Computed values

ε-iron monosilicide, uniaxially strained by +1.6% along [001] / DFT-PBE / calculated density: 6.287 g/cm³ / average nearest-neighbor distance ⟨d$_{NN}$⟩: 2.281 Å / shortest Fe nearest-neighbour distance: 2.281 Å / d$_{max}$ from Fe to its first coordination shell: 2.748 Å / average transverse strain: -0.404 % [measured: unstrained FeSi (cubic, P213): density = 6.21 g/cm³]
orthorhombic AlGaAsSb (Pmm2) / DFT-PBEsol / cell length a: 4.173 Å / b: 4.175 Å / c-axis lattice parameter: 5.905 Å / calculated density: 4.735 g/cm³ / average nearest-neighbor distance ⟨d$_{NN}$⟩: 2.524 Å
tetragonal PbSnGe$_{2}$ (P-4m2), -1.5% equibiaxial strain in (110) / DFT-r2SCAN / calculated band gap: 0.00 eV
AlBN2 (Cm) / HSE06@PBE / calculated minimum vertical band gap: 4.161 eV